When Co2Ti13 [#2] is calculated with r²SCAN+rVV10, the average DOS within approximately ±0.4 eV of the Fermi level is 1.141 states/eV per atom.
When a neutral tellurium-site vacancy (V_{Te}) in W3TaSe6Te2 [#187] (36 atoms per supercell) is calculated with HSE06, the average DOS within approximately ±0.4 eV of the Fermi level is 0.182 states/eV per atom.
When a neutral gold-site vacancy (V_{Au}) in Bi2AuPt [#166] (28 atoms per supercell) is calculated with r2SCAN, the average DOS within approximately ±0.4 eV of the Fermi level is 0.428 states/eV per atom.
When a neutral vanadium-site vacancy (v_{V}) in TaVO4 [#119] (30 atoms per supercell) is calculated with PBEsol, the average DOS within approximately ±0.4 eV of the Fermi level is 0.263 states/eV per atom, the spin polarisation in the vicinity of the Fermi level is 94.18 %, the net spin magnetisation per cell is 5 μB and the largest local spin magnetic moment μ_spin is 1.000 μB.
We ran HSE06 on rhodium on the cobalt site (Rh_{Co}) in CoMgGe [#129] (1/8 substitution) and found that its average DOS within approximately ±0.4 eV of the Fermi level is 0.302 states/eV per atom.
When Yb2CN2O2 [#164] is calculated with r²SCAN+SOC, the average DOS within approximately ±0.4 eV of the Fermi level is 2.492 states/eV per atom.
We ran r2SCAN on silicon on the gallium site (Si_{Ga}) in Ga2IrCr [#225] (1/16 substitution) and found that its average DOS within approximately ±0.4 eV of the Fermi level is 0.399 states/eV per atom, its spin polarisation in the vicinity of the Fermi level is 55.20 %, its net spin magnetisation per cell is 27.25 μB and its largest local spin magnetic moment μ_spin is 3.434 μB.
When a neutral Si-on-C antisite in Ge5Si2C [Cm] (32-atom cell) is calculated with PBEsol (remark: doubtful: it relaxed to a cell whose proportions differ from the given one's by over 8%), the average DOS within approximately ±0.4 eV of the Fermi level is 0.064 states/eV per atom.
When a strontium substitutional (Sr_{Mo}) in Mo [#229] (1.85% Sr substitution) is calculated with TM, the average DOS within approximately ±0.4 eV of the Fermi level is 0.636 states/eV per atom.
We ran r2SCAN on Ag3ZnIn3 [P63/mmc] and found that its average DOS within approximately ±0.4 eV of the Fermi level is 0.333 states/eV per atom.
When niobium on the molybdenum site (Nb_{Mo}) in Mo2TaVO10 [#99] (1/4 substitution) is calculated with WC, the average DOS within approximately ±0.4 eV of the Fermi level is 0.200 states/eV per atom, the spin polarisation in the vicinity of the Fermi level is -3.77 %, the net spin magnetisation per cell is 1.74 μB and the largest local spin magnetic moment μ_spin is 0.758 μB.
When zinc on the platinum site (Zn_{Pt}) (site 1 of 4) in In2Pt9W [#123] (11.1% Zn substitution) is calculated with r²SCAN-L, the average DOS within approximately ±0.4 eV of the Fermi level is 0.651 states/eV per atom.